{"formula": "Nb1 O8 Ti1 V2", "sg": "Pm", "case": "O-site F (F_O) (site 4 of 8), substituted fraction x = 1/16", "xc": "r²SCAN", "lattice constant a [Å]": 6.155, "lattice constant b [Å]": 3.879, "lattice constant c [Å]": 8.814, "mean distance from the doped site to its 3 nearest neighbours [Å]": 2.258, "change in volume per atom [%]": 3.410}
{"formula": "SrMnSi", "sg": "P4/nmm", "case": "(100) surface, 3.9 Å film", "xc": "LDA", "net moment [μB/atom]": 0.80}
{"formula": "VCl3", "sg": "C2/m", "case": "sheet, 2 layers", "xc": "LDA", "work function [eV]": 5.93}
{"formula": "N4 Ti1 Zr3(100) slab", "sg": "I4/mmm", "case": "film 6.7 angstroms in thickness", "xc": "HSE", "computed band gap [eV]": 0.00}
{"formula": "Pt1 S3 Te1 Zr1", "sg": "P3m1", "xc": "HSE", "remark": "doubtful: it includes the strain energy of another functional's geometry", "energy of formation [eV/atom]": -1.06}
{"formula": "Al3 Ni2 Pd1", "sg": "P4/mmm", "xc": "r2SCAN+rVV10", "density of states within about 0.2 eV of the Fermi level [states/eV per atom]": 0.378}
{"formula": "Al3 Hf3 Ni1 Pt2(10-10) slab", "sg": "P-62m", "case": "film 6.1 angstroms in thickness", "xc": "HSE", "remark": "doubtful", "density of states within about 0.2 eV of the Fermi level [states/eV per atom]": 0.583}
{"formula": "rock-salt InP", "sg": "Fm-3m", "xc": "r2SCAN+rVV10", "density of states within about 0.4 eV of the Fermi level [states/eV per atom]": 0.454}
{"formula": "TaW3", "sg": "Immm", "case": "(010) surface, 9.0 Å film", "xc": "LDA", "work function [eV]": 4.61}
{"formula": "Pb2CdS3", "sg": "Imm2", "case": "(100) surface, 8.4 Å film", "xc": "HISS", "computed smallest direct gap [eV]": 2.187}
{"formula": "LaCuO3", "sg": "R-3c", "case": "Ra substituting for La, 12.5% Ra", "xc": "GGA-PBEsol", "remark": "doubtful", "density of states within about 0.4 eV of the Fermi level [states/eV per atom]": 0.248}
{"formula": "Ag1 In1 La1 Sr1", "case": "(110)-oriented film, thickness ~8 Å, Al replacing the outermost In atoms", "xc": "GGA-PBEsol", "mean distance to the nearest neighbour [Å]": 3.197, "height between the outermost atoms [Å]": 5.910, "distance from a replaced site to the nearest atom of the rest of the film [Å]": 3.224}